Simulation summary

Compound, Symmetry, System, Theory, Substitutional energy [eV]
Li₂PNO₂, "Cmc2₁, no. 36", "Ge-on-P substitution, 1 of 6 replaced", DFT-PBEsol, 4.60